{"formula": "Ga4Al2Sb5As", "sg": "C222, #21", "xc": "r2SCAN meta-GGA", "volume [Å³ per atom]": 22.7}
{"formula": "MgBeGe2As4", "sg": "I-4", "xc": "DFT (PBEsol)", "calculated lowest direct bandgap [eV]": 0.698}
{"formula": "NbAg2Cu", "sg": "P4/mmm, #123", "xc": "HISS", "volume [Å³ per atom]": 17.3}
{"formula": "CsTlZrBr6", "sg": "R3", "xc": "r2SCAN+rVV10", "highest zone-center phonon frequency of the computed cell [cm⁻¹]": 228.1}
{"formula": "antiperovskite Mg3NSb", "case": "-0.8% biaxial strain in the (001) plane", "xc": "DFT (PBEsol)", "E_strain [meV per atom]": 1.153, "average in-plane stress (σxx + σyy)/2 (tensile > 0) [GPa]": -1.409}
{"formula": "FrRbK2OBr2", "sg": "I4mm, #107", "xc": "DFT (PBEsol)", "remark": "doubtful", "total (electronic + ionic) dielectric constant": 8.4}
{"formula": "Ti2TaS5Se", "sg": "P3m1, #156", "case": "at 6 GPa", "xc": "HISS", "DOS near EF (about ±0.2 eV) [states/eV per atom]": 0.224}
{"formula": "SbSeCl", "sg": "P63mc, #186", "xc": "DFT-LDA", "formation enthalpy [eV per atom]": -0.60}
{"formula": "Ti2TaPd3Ge3", "sg": "Amm2, #38", "xc": "HSE06 hybrid DFT", "DOS near EF (about ±0.2 eV) [states/eV per atom]": 0.328}
{"formula": "GeTl2Se2O8", "sg": "R-3m, #166", "xc": "HSE06 hybrid DFT", "calculated lowest direct bandgap [eV]": 4.571}
{"formula": "RuCu3", "sg": "Cmmm, #65", "xc": "DFT (PBEsol)", "formation enthalpy [eV per atom]": 0.18}
{"formula": "Ba2La2O2Se3", "sg": "C2/m, #12", "xc": "DSH+SOC", "calculated energy band gap [eV]": 3.21}
{"formula": "β-SrCN2", "sg": "R-3m, #166", "xc": "DFT (PBEsol)", "lowest optical-branch frequency at the BZ center (negative for an imaginary mode) [cm⁻¹]": 202.9, "average κL at 300 K [W m-1 K-1]": 9.423, "in-plane (⊥ c) lattice thermal conductivity at 300 K [W m-1 K-1]": 9.074, "c-axis lattice thermal conductivity at 300 K [W m-1 K-1]": 10.12, "mean κ_lat of the monoisotopic crystal at T = 300 K [W m-1 K-1]": 9.458}
{"formula": "Ta2RhAl3", "sg": "P63/mmc, #194", "xc": "HSEsol+SOC", "calculated energy band gap [eV]": 0.00}
{"formula": "NaLiTe", "sg": "P4/nmm, #129", "xc": "PBEsol+D3(BJ)", "formation enthalpy [eV per atom]": -1.04}
{"formula": "Ga4N3As", "sg": "P3m1", "case": "+1.5% biaxial strain in the (10-10) plane", "xc": "r2SCAN meta-GGA", "DOS near EF (about ±0.2 eV) [states/eV per atom]": 0.093, "average in-plane stress (σxx + σyy)/2 (tensile > 0) [GPa]": 3.686}
{"formula": "YAlO3", "sg": "P21/m, #11", "experiment": "YAlO3 (GdFeO3-type perovskite, Pnma): bulk modulus 192 GPa (isothermal, from high-pressure compression)", "xc": "DFT (PBEsol)", "bulk modulus B [GPa]": 144}
{"formula": "ScAu2Sb", "sg": "I4/mmm, #139", "xc": "r2SCAN meta-GGA", "bulk resistivity at room temperature [uOhm cm]": 29.2}
{"formula": "Ce3GaN", "sg": "Pm-3m", "xc": "r2SCAN meta-GGA", "DOS near EF (about ±0.2 eV) [states/eV per atom]": 1.146, "electron spin polarization in an energy window around EF [%]": 55.99, "largest on-site spin moment [μB]": 0.797}
{"formula": "SrGeNb2O8", "sg": "C2/m, #12", "case": "-3% biaxial strain in the (001) plane", "xc": "PET-OMAD-S (machine-learned potential)", "volume [Å³ per atom]": 14.5}
{"formula": "Na4H4TeS3", "sg": "Cm, #8", "xc": "HSE06 hybrid DFT", "calculated energy band gap [eV]": 1.65}
{"formula": "ordered In0.25Ga0.25Al0.5N", "sg": "I-42m, #121", "case": "+2.4% biaxial strain in the (001) plane, other dimensions held", "xc": "DFT (PBEsol)", "remark": "without LO-TO splitting", "maximum zone-center phonon frequency (no LO-TO splitting) [cm⁻¹]": 618}
{"formula": "H3BOF4", "sg": "P-1, #2", "case": "at 6 GPa", "xc": "HSE06+D3(BJ)", "lowest optical-branch frequency at the BZ center (negative for an imaginary mode) [cm⁻¹]": 102.9}
{"formula": "Si2C3", "sg": "I-4m2, #119", "case": "at 5 GPa", "xc": "DFT (PBEsol)", "remark": "without LO-TO splitting", "maximum zone-center phonon frequency (no LO-TO splitting) [cm⁻¹]": 1026}